DFT results

crystal, space group, case, functional, remark, result
amorphous SiOCN with 11 at.% H (Si40O40N18C10H14 model), -, "one HCl molecule, at one cell's lowest site, centred 2.78 Å from the nearest atom of the undisturbed glass, closest contact H to O 1.80 Å", r2SCAN on r2SCAN+rVV10 geometries, "not checked against measurements; the glass is a bond-switching model; for the intact gas, which may also react with the glass", "solution energy (relative to the free gas, negative if bound) -0.24 eV"
"CF3(ads) on a-SiO2, OH site density 4.1 /nm²", -, "coverage 0.69 per nm², reacted: split into CF2 (on O) and F (on Si), 1 C-F bond opened", HSE06-D3//r2SCAN+rVV10, "the same calculation in r2SCAN+rVV10 missed its lab check; one small patch, and a learned potential made the glass; the surface is metastable, as it has a lower form; other products may be lower", reactive adsorption energy relative to the gas-phase molecule (negative = exothermic) -1.37 eV
cubic Mo, Im-3m, "free-standing 3 nm thick (100) film, 19 atomic layers", RPBE on rescaled r2SCAN geometries, this method missed its lab check on elements' work functions, workfunction ϕ 3.64 eV
the aqueous cleavage of the In-As bond of In(OH)2(H2O)-AsH2 (a cluster model of InAs) by HF, -, "3 further explicit waters, etchant at 1 mol/L, a path on which the metal first binds the new group", DLPNO-CCSD(T)/CBS//B3LYP-D4 plus ωB97M-V/SMD solvation, "this method missed its lab check; the change with temperature is unreliable; the metal has fewer neighbors than in many solids, so may react far more easily than its film; the metal may hold too few waters; ωB97M-V's barriers on metals are below measured ones", log10(k_Eyring/s⁻¹) per bond at 80 °C with 1 mol/L etchant -2.7
amorphous InGaZnO4 with a low mass density of 5.53 g cm⁻³, -, "O atom (bonded to 2 Ga and 1 Zn; 2.91 Å from the defect) at an O vacancy (charge 0; the missing O was bonded to 1 In, 1 Ga and 1 Zn; nearest metals Ga at 1.5 Å, Zn at 1.7 Å, In at 2.1 Å, Ga at 2.8 Å and Ga at 3.3 Å)", r2SCAN, not checked against measurements; a learned potential made the glass; with the core hole its sign may differ, initial-state O 1s core-level binding energy shift relative to the O average in the defect-free film 0.16 eV; defect-induced initial-state shift in the O 1s binding energy of the same atom -0.23 eV
TiF4* → TiF3* + F* on the Al-terminated Al3Ti(110) surface, -, -, harmonic transition-state theory on r2SCAN+rVV10//rev-vdW-DF2, the same calculation in rev-vdW-DF2 missed its lab check on barriers, "200 °C forward rate constant, log10(k/s⁻¹) 1.1; 300 °C forward rate constant, log10(k/s⁻¹) 3.3; 400 °C forward rate constant, log10(k/s⁻¹) 4.8; reactive sticking coefficient at 300 °C (log10) 0.0"
hydroxylated monoclinic HfO2(-111) with 2.3 terminal and 2.3 bridging OH/nm², -, "reaction O-H* + SiPh(OMe)3 → O-SiPh(OMe)2* + MeOH (first ligand exchange), 1.31 nm² cell", r2SCAN+rVV10, not checked against measurements, "adsorption energy before reaction (negative if bound) -2.35 eV; reaction energy from separated reactants to separated products -2.06 eV; reaction energy ΔE, separated reactants → adsorbed products (before desorption) -3.27 eV; E_des (product) 1.21 eV"
cubic TiN, Fm-3m, "A step (close-packed, with a square microfacet) on the N-ended (111) surface, unreconstructed, one layer high, from the vicinal (113) surface with terraces 4.3 Å wide, lowest-energy edge termination in PBEsol at midway chemical potentials, whose least coordinated atom is N with 3 neighbours, with 0.33 fewer N atoms per period than the crystal and its terraces would have, for the N atom with 3 neighbours within 2.53 Å", PBEsol, -, displacement Δz from the ideal bulk site along the outward normal of the vicinal surface -0.19 Å; average change from bulk in the lengths of bonds to neighboring atoms -8.8 %
"clean Si0.75Ge0.25(001)-2×1, strained to the lattice of Si (−1.0%)", -, "reaction P (adatom) + Si (top layer) → P (top layer) + Si (adatom) (an adatom's exchange into the top layer), 2.36 nm² cell", RPBE//r2SCAN+rVV10, not checked against measurements; one random arrangement of the alloy, ΔE‡ 1.00 eV; reverse activation barrier Ea(rev) 0.89 eV; effective energy barrier (largest climb from any state to any later state on the path) 1.06 eV
α-Al2O3, R-3c, "defect pair of C incorporated on the Al sublattice and N incorporated on the O sublattice (C_Al–N_O), charge -1, spin 1/2, about C1 symmetry, nucleus: N with 1 C at 1.38 Å and 3 Al at 1.90 to 2.01 Å, part of the defect, 1.38 Å from the atom with the most spin", PBEsol on HSE06 geometries, this charge is never the stable one, ¹⁴N isotropic hyperfine coupling constant -1.01 MHz; dipolar hyperfine coupling T of ¹⁴N (A∥ = A_iso + 2T) 5.86 MHz; e²Qq/h (¹⁴N) 3.04 MHz; atomic spin population (Voronoi partitioning) 0.107 electrons
reaction HCOOH* → HCO* + OH* on Ru(0001) precovered with 1.9 (Cp) per nm², -, 1.59 nm² cell, harmonic transition-state theory on r2SCAN+rVV10//rev-vdW-DF2, "the same calculation in rev-vdW-DF2 missed its lab check on clean surfaces' barriers; any barrier to entering the layer is left out; may be too fast, as any rise to the separated fragments isn't counted; a reactant or product has no intact minimum", "log₁₀ of the reaction probability per gas-surface collision at 300 °C, without blocking by the layer 0.0"
the aqueous cleavage of the Ge-H bond of Ge(SiH3)3-H (a cluster model of SiGe) by HF, -, "3 further explicit waters, etchant at 1 mol/L, direct path with no adduct", DLPNO-CCSD(T)/CBS//B3LYP-D4 plus ωB97M-V/SMD solvation, this method missed its lab check; the change with temperature is unreliable; ωB97M-V's barriers for Ge and SiGe are far above those from measured etch rates, log10(k_Eyring/s⁻¹) per bond at 80 °C with 1 mol/L etchant -13.3